DFT-PBEsol gives a Fe atom occupying a Co lattice site in KCo2In9 (P6/mmm) (on 1 of 4 sublattice sites) (remark: doubtful) a substitution energy of 0.58 eV.

rSCAN predicts that a Nb atom occupying a Ti lattice site in ZrTiNO (R3m) (25% Nb doping) has a density of states within about 0.4 eV of the Fermi level of 0.396 states/eV per atom.

PBE0@PBE gives a (100)-oriented surface of Mg5Se2Te3 (C2/m) (thickness t = 13.7 Å) an electron affinity of 3.41 eV.

DFT-PBEsol gives a Nb atom occupying a Cr lattice site in A15 Cr3Si (4.17% Nb doping) a density of states within about 0.4 eV of the Fermi level of 0.668 states/eV per atom.